DFT results

Ca3Mg2In3(010) surface (Immm, No. 71), d_slab = 7.4 Å by r²SCAN => WF 3.30 eV